Calculated properties

- Cs2HgSnTe4 (I-42m): DFT-PBEsol direction-averaged hole mass mh (harmonic mean) 0.478 m_e, VRH shear modulus G 7.30 GPa, polycrystalline Young's modulus (Hill) 19.04 GPa, elastic tensor component C11 27.41 GPa, elastic tensor component C12 10.38 GPa